Calculations on magnesium fluorozirconate [R-3] with r2SCAN, of the electrons alone, at long wavelengths yield a refractive index of 1.413 and a birefringence of 0.001. Calculations on argyrodite ClLi6O5P with r2SCAN+rVV10 yield an energy of formation of -2.4 eV per atom. Measurements on KBO2 (R-3c) find a formation enthalpy of -994.96 kJ/mol (298 K). Calculations on KBO2 [Pnma] with r²SCAN yield an energy of formation of -2.4 eV per atom. Calculations on N2SrZr [P63/mmc] with HSE06 yield a computed least direct gap of 1.88 eV. Calculations on CdLa2O2Se2 [P42/nmc] with DD-r2SCANH with spin-orbit coupling yield an excess of the least direct gap over the band gap by DD-r2SCANH of 0.00 eV. Calculations on NaGaSe2 [I-42d] with r²SCAN yield a shear modulus of 9.4 GPa and a Young's modulus of 25.7 GPa. With r2SCAN+rVV10, we obtain for BBiF6 [Cm] (remark: without LO-TO splitting) a top optical phonon of 1154 cm⁻¹. Calculations on sodium azide [P63/mmc] (temperature: 600) with self-consistent phonons (a learned potential corrected by PBEsol, on DFT's structure as the potential relaxed it when warm) yield a lowest static frequency in the superlattice at 600 K by SCPH in a potential corrected to PBEsol of -12 cm⁻¹, a static frequency of the softest mode that doubles the cell at 600 K by SCPH in a potential corrected to PBEsol of -12 cm⁻¹, a static frequency of the lowest optical mode at Γ at 600 K by SCPH in a potential corrected to PBEsol of 25 cm⁻¹, an anharmonicity σ at 600 K by SCPH in a potential corrected to PBEsol of 0.37, a volume at 600 K by SCPH in a potential corrected to PBEsol of 15.64 Å³ per atom and a vibrational free energy at 600 K by SCPH in a potential corrected to PBEsol of -36.1 meV per atom. Calculations on Zr5Ir3B [P63/mcm] with a learned potential, Reuss's bound at 300 K, on a structure that the potential relaxed and DFT didn't yield a Reuss bulk modulus at 300 K by a learned potential of 172.1 GPa. With HSE06, we obtain for AlGeTe [R-3m] a computed least direct gap of 1.28 eV. Calculations on barium thiocyanate [C2/m] with r²SCAN yield a density of 2.68 g/cm³ and a cohesive energy of 5.23 eV/atom. Calculations on Zr3Rh4 [R-3] with r2SCAN, from the Fermi surface yield a mean plasma frequency of 2.50 eV.